DFT (r2SCAN) gives Ga$_{5}$As$_{2}$Sb$_{3}$ [Cm] a unit-cell parameter a of 13.92 Å, a lattice constant b of 4.214 Å and a lattice constant c of 10.30 Å.
DFT (r2SCAN) predicts that Sn substituting for Sb in Mg2Pt5Sb [Pbam] (1 in 4) has a unit-cell parameter a of 5.649 Å, a lattice constant b of 11.11 Å, a lattice constant c of 4.054 Å, a ⟨d⟩ from the doped site to its 12 NNs of 2.855 Å and a ΔV$_{atom}$/V$_{atom}$ of -0.230 %.
hybrid DFT (HSE06) predicts that Cd substituting for Tl (CdTl) in RbTlI$_{2}$ [R3m] (site fraction 1/7) has a unit-cell parameter a of 5.024 Å, a lattice constant c of 26.20 Å, a ⟨d⟩ from the doped site to its 6 NNs of 3.444 Å and a ΔV$_{atom}$/V$_{atom}$ of -1.242 %.
hybrid DFT (HSE06) gives Ga2S3 [I41md] a unit-cell parameter a of 6.797 Å and a lattice constant c of 10.73 Å.